DFT results

Compound  Symmetry  Case  Functional  net spin magnetization summed over all Co sites [electrons]  net spin magnetization summed over all Hf sites [electrons]  net spin magnetization summed over all O sites [electrons]
monoclinic HfO2  No. 14  Co_i, charge state +1, S = 1, approximately Ci symmetry  DFT-HSE06  1.92  -0.06  0.14